First-principles data

* B2 NiAl (space group Pm-3m), (110) surface, 12.3 Å film: optB86b-vdW density of states within about 0.2 eV of the Fermi energy 0.489 states/eV per atom
* trigonal ZrSeTe (space group P3m1, #156), two-dimensional crystal, 1L nanosheet: LDA density of states within about 0.2 eV of the Fermi energy 0.275 states/eV per atom
* rock salt InN, (001) surface, 7.0 Å thick layer: WC (remark: doubtful) density of states within about 0.2 eV of the Fermi energy 0.126 states/eV per atom
* Pt2Rh, slab cut parallel to the (0001) plane, around 14 Å thick, {111} surface in the parent cubic setting, substitutional Au on the outermost Pt sites: PBEsol density of states within about 0.2 eV of the Fermi energy 1.597 states/eV per atom
* orthorhombic LiAuAsCl (space group Pmmn, #59), (010) surface, 9.5 Å thick layer: PBE density of states within about 0.2 eV of the Fermi energy 0.155 states/eV per atom
* cubic PdAl2 (space group Fm-3m, #225), (311) surface, 7.1 Å thick layer: r2SCAN density of states within about 0.2 eV of the Fermi energy 0.439 states/eV per atom
* alpha-Ti (space group P63/mmc), (11-20) surface, 4.4 Å film: PBEsol density of states within about 0.2 eV of the Fermi energy 1.873 states/eV per atom
* OsO2 (space group P42/mnm), (100) surface, 4.5 Å film: r²SCAN+rVV10 density of states within about 0.2 eV of the Fermi energy 0.814 states/eV per atom
* MnNi2Ge2 (space group Cmcm), (001) surface, 9.6 Å film: r2SCAN (remark: doubtful) density of states within about 0.2 eV of the Fermi energy 1.282 states/eV per atom
* cubic Mg2Sn: optB88-vdW (remark: doubtful) density of states within about 0.2 eV of the Fermi energy 0.076 states/eV per atom
* hexagonal Ru3Ga (space group P6_3/mmc, #194), (0001) surface, 4.4 Å thick layer: PBE density of states within about 0.2 eV of the Fermi energy 1.236 states/eV per atom, largest atomic spin magnetic moment 0.000 Bohr magnetons
* orthorhombic PtCuSn2 (space group Pnnm, #58), (010) surface, 3.6 Å thick layer: PBE density of states within about 0.2 eV of the Fermi energy 0.444 states/eV per atom